First-principles data

[r²SCAN+rVV10] tetragonal cobalt aluminum germanide Co2AlGe2 (space group P4/nmm, no. 129): upshift of the highest-wavenumber Raman line at 1% compressive linear strain = 19.9 cm^-1
[r²SCAN] tetragonal lead lanthanum sulfide PbLa10S16 (space group P-4, no. 81): enthalpy of formation = -2.37 eV/atom
[r²SCAN+rVV10] sulvanite-type copper tantalum selenide (space group P-43m, no. 215), (210) surface: E_surf = 0.79 J/m²
[r²SCAN] TlNbO2F2 (space group P31m): ε_elec from r2SCAN = 3.72